Compound, Symmetry, Functional, Remark, Enthalpy of mixing ΔH_mix from the P3m1 end members GaAlSb2 and GaAlAs2 [meV atom⁻¹]
trigonal Al2As3Ga2Sb, P3m1, PET-MAD-S 1.6 (machine-learned potential), doubtful: the cell and its end members may not have kept one structure, 12.86